Within r2SCAN+U, LiFeF3 (Cmc2_1, #36) is found to have a net moment of 0.0 μB/atom.